DFT results

With DD-RSH-CAM, we obtain for Ag_i in trigonal lithium niobate (remark: a further charge may be stable; a lower state may be missing; the guest may have taken a host atom's site; this method missed its lab check) a q_min (lowest stable charge state) of -1 e.

Calculations on Y_Al–V_Al in alpha-alumina (charge -3, atom: O with 2 Al at 1.71 to 1.79 Å and 1 Y at 1.98 Å, 2.0 Å from the defect) with PBEsol ΔSCF on r2SCAN geometries (remark: such values missed their lab check) yield a ΔBE(O 1s) vs. defect-free bulk of -2.44 eV.

Calculations on the recoil ejection of C from the surface of graphite(0001) (kick along the outward normal to the C atom, which has 3 C-C bonds to the surface and is outermost, 1.30 nm² cell at 0 K) with r2SCAN molecular dynamics (remark: this method missed its lab check on differences between elements' cohesive energies) yield a threshold recoil energy Eth of 21.4 eV and a ratio of the threshold recoil energy Tth to the fixed-atom removal energy E_rem of 1.32.

With DFT (r2SCAN), we obtain for the B–vacancy complex in Zr (zirconium) [P6_3/mmc] (vacancies in thermal equilibrium, B2H6 and H2 partial pressures of 1 bar each, neglecting compound formation) (remark: not checked against measurements; a site further from the vacancy may bind it more) a log10 of the equilibrium concentration of dissolved B in atoms per host atom at 100 °C of -15.8 and a log10 of the equilibrium concentration of dissolved B in atoms per host atom at 400 °C of -6.1.

Calculations on the reaction O-H* + GeCl4 + MeNH2 → O-GeCl3* + MeNH2·HCl (first ligand exchange) on α-cristobalite SiO2(101) with 4.9 single silanols per nm² (1.63 nm² cell) with RPBE//r2SCAN+rVV10 (remark: r2SCAN+rVV10 missed its lab check on barriers) yield an Ea (from the adsorbed state) of 0.48 eV, an ETS relative to the separated reactants of 0.36 eV, a reverse barrier height measured from the adsorbed product state of 0.67 eV and an effective activation barrier E_eff (maximum height of any state above any preceding state, desorption included) of 0.48 eV.

Calculations on interstitial H near the interface of Hf0.5Zr0.5O2/SiO2 on Si(001) (1.3 Å into the amorphous SiO2 from interface 1, the upper (001) face of Si against SiO2, bonded to 1 Si at charge +1, bonded to 1 Si at charge -1) with TASK (remark: one site in one model; its rebonding leaves an atom further out short of a bond; not converged with the cell's size; its depth differs with its charge; the same calculation in HSE06 missed its lab check) yield a 0/-1 trap level above the silicon valence band edge of 0.34 eV.

Calculations on gaseous Ni(CH2CHCH2)Br with ωB97M-V//ωB97X-D3(BJ) yield a ground-state spin multiplicity of 1.

With PBEsol at r2SCAN's lattice, we obtain for Al on Si's site next to Ti on Hf's site in HfSiO4 [I41/amd] (charge -1, Cs symmetry) a mean Al–O distance (defect Al to 4 O neighbours) of 1.739 Å.

With r2SCAN+rVV10, we obtain for Ti-doped polar orthorhombic Hf0.25Zr0.75O2 (Pca2₁) with Ti on 3.12% of cation sites (cell and ions relaxed to zero stress, single Zr24Hf7TiO64 SQS cell) an effective number of nearest neighbors of Ti of 5.9, an average first-shell bond length of Ti of 2.015 Å, an effective number of nearest neighbors of Zr of 6.7, an average first-shell bond length of Zr of 2.145 Å, an effective number of nearest neighbors of Hf of 6.8 and an average first-shell bond length of Hf of 2.132 Å.

With PBEsol on HSE06 geometries, we obtain for In on Ga's site next to Mg on Ga's site in β-Ga2O3 [C2/m] (charge 0, spin 1/2, on the Ga site with 6 O at a mean 2.00 Å and the Ga site with 6 O at a mean 2.00 Å, about C1 symmetry, nucleus: Ga with 4 O at 1.81 to 1.91 Å, 1.91 Å from the atom with the most spin) (remark: the isotropic part lacks core polarization) an A_iso(⁶⁹Ga) of -57.3 MHz and a dipolar hyperfine coupling T(⁶⁹Ga) (A∥ = A_iso + 2T) of 1.93 MHz.

With rev-vdW-DF2, we obtain for the elementary step H2O* → OH* + H* on Ir(211) precovered with 1.6 cyclopentadienyl groups per nm² (in-plane cell area 1.82 nm²) (remark: this method missed its lab check on clean surfaces' barriers) a transition-state energy relative to the adsorbed reactant of 0.56 eV and an activation barrier for the back reaction starting from separately adsorbed products of 1.25 eV.

With DFT (r2SCAN), we obtain for C_S–N_S in tungstenite (tungsten disulfide) [P6_3/mmc] (2H polytype, at the measured lattice, charge -1, C3v symmetry, local vibrational mode: the 3rd highest of 4, 2-fold degenerate) a mode kinetic energy fraction on the defect N of 0.96.